Calculated properties

We ran optB88-vdW//rev-vdW-DF2 on the Langmuir–Hinshelwood reaction between Mo(NH2)Br2* and H* giving Mo(NH2)Br* and HBr* on Mo/N-terminated beta-Mo2N(001) (remark: this method puts whole depositions too far uphill; the program warned about an electronic state) and found that its ΔE of reaction with adsorbates at infinite separation is 1.59 eV.

We ran r2SCAN meta-GGA on oxygen at the [1-10] tilt Σ11 (113) symmetric coincidence-site-lattice grain boundary in FCC Rh (one solute atom per 0.84 nm²) (remark: this method missed its lab check) and found that its minimum segregation energy over all sites, relative to an interstitial site in bulk Rh (negative if bound) is -0.64 eV.

When a C atom (in C9H24NO3Si, which has no bond to the surface; bonded to 2 H, O and C; 4.1 Å above the adsorbate-free surface's top heavy atom; one of 2 alike) of reacted (3-aminopropyl)triethoxysilane (turned into C9H24NO3Si (with H from the slab, with no bond to the surface)) on H-covered Ru(0001) (θ = 1 ML, fcc sites) (coverage 0.63 per nm²) is calculated with r2SCAN on r2SCAN+rVV10 geometries (remark: other products may be lower; the hole is probably overscreened in this small cell), the final-state Bader charge of C, including the core-hole charge is -0.56 e and the number of electrons gained by the adsorbate on core-hole formation from Bader analysis, which overestimates the charge transfer is 0.23.

We ran RPBE on oxygen vacancy near the a-Al2O3/a-InGaZn4O7 interface (2.6 Å into the amorphous InGaZn4O7 from interface 2, total charge 0, reaction: the O vacancy + H2 → 2 H on its cations) (remark: one path at one site in one model; not checked against measurements) and found that its Ea,rev is 1.09 eV.

We ran HSE06 on r2SCAN geometries on an O atom (bonded to 1 In, 1 Ga and 1 Zn; 3.12 Å from the defect) at interstitial H (charge -1; as a hydroxyl; nearest metals Zn at 2.4 Å, Zn at 2.5 Å, Ga at 2.5 Å, Ga at 2.5 Å and In at 2.8 Å) in amorphous InGaZnO4 (a-InGaZnO4) (remark: such values missed their lab check; a learned potential made the glass; metals trap two of the electrons, and in HSE06 such forms are almost never as stable as charge +1) and found that its C_Q(¹⁷O) is 5.52 MHz.

We ran rev-vdW-DF2//r2SCAN+rVV10 on adsorbed C2H6 on amorphous SiO2 at an OH coverage of 4.1 groups per nm² (coverage 0.69 per nm², intact) (remark: the same calculation in r2SCAN+rVV10 missed its lab check; one small patch, and a learned potential made the glass; the surface is metastable, as it has a lower form) and found that its Ead (negative values indicate attraction to the surface) is -0.34 eV.

When an O atom (bonded to 1 Ga and 2 Zn; 2.67 Å from the defect) at an O vacancy holding two H (charge 0; as two H on metals; the missing O was bonded to 1 In and 3 Zn; nearest metals Zn at 1.8 Å, In at 2.1 Å, Zn at 2.1 Å, Zn at 2.6 Å and Zn at 3.5 Å) in a-In–Ga–Zn–O with cation ratio In:Ga:Zn = 1:1:2 is calculated with LAK on r2SCAN geometries (remark: such values missed their lab check; a learned potential made the glass), the C_Q(¹⁷O) is 4.47 MHz.

When the aqueous conversion of [VO(C2HO4)(OH)(H2O)2]⁺ (distorted octahedral, singlet, ligand bound by 2 carboxyl O, protonated at carboxyl O) to [VO2(C2H2O4)(H2O)3]⁺ (octahedral, singlet, ligand bound by 1 carboxyl O, protonated at carboxyl O ×2) (balanced by liquid water; ligand, in any protonation state: oxalate) is calculated with r2SCAN-D4/SMD//B3LYP-D4 with no outer waters (remark: not checked against measurements), the change in standard Gibbs free energy at 25 °C is 11.3 kJ/mol.

When the gas-phase reaction MoOF4 + SiH(NH2)3 → MoH(O)F3 + SiF(NH2)3 (second reactant: a molecular model of a hydride on nitride; surface modeled: silicon nitride) is calculated with CCSD(T)//ωB97X-D3(BJ) (remark: not checked against measurements; another of the model's groups binds in the highest saddle, which may lie too low; its basis overbinds saddles with such heavy atoms, so the barrier is probably too low), the enthalpic barrier at 298 K from infinitely separated reactants along the singlet reaction path is 12.6 kJ/mol.

When (1-ethyl-1,4-cyclohexadiene)(ethylbenzene)ruthenium adsorbed on amorphous HfO2 with 6.7 OH per nm² (1.19 nm² cell) is calculated with r2SCAN+rVV10 (remark: crowded by its periodic images; one patch of a glass that a learned potential made), the d(H_ads–Hf_surf), shortest is 2.99 angstrom, the largest Ru-C bond stretch on adsorption is 3 % and the total Bader charge of the adsorbed molecule is 0.03 e.

When aqueous-phase Si–O bond scission in the SiO2 cluster model Si(OSiH3)3-OH by HF in the presence of acetic acid (3 further explicit waters, etchant at 1 mol/L, its parts already together, associative path) is calculated with r2SCAN-D4/SMD//B3LYP-D4 (remark: this method missed its lab check), the Gibbs free energy of the reactant complex relative to the separated reactants at 25 °C is 21.4 kJ/mol, the free energy of TS1 (Si–F formation with H transfer) relative to the isolated reactants at 25 °C is 45.1 kJ/mol, the free-energy difference at 25 °C (first intermediate, an adduct, minus separated reactants) is 33.7 kJ/mol, the Gibbs free energy change from the separated reactants to the second intermediate, an adduct, at 25 °C is 23.6 kJ/mol, the free energy of the third transition state (Si-O bond breaking) with respect to the isolated reactants at 25 °C is 33.7 kJ/mol and the G(product complex) − G(separated reactants) at 25 °C is 8.5 kJ/mol.

When beta-MgAgSb (P4/nmm) (r2SCAN structure) is calculated with LAK + Boltzmann transport with a constant mean free path (remark: the same calculation in r2SCAN missed its lab check), the ordinary low-field Hall coefficient RH for B ∥ a at 295 K (negative for electrons) is 9.69 ×10⁻¹⁰ m³/C, the ordinary part of the weak-field Hall coefficient at 295 K for H//c (RH < 0 if electron-like) is 4.88 ×10⁻¹⁰ m³/C and the directional mean of the ordinary Hall coefficient for ωcτ ≪ 1 at 295 K (RH < 0 for electrons) is 8.09 ×10⁻¹⁰ m³/C.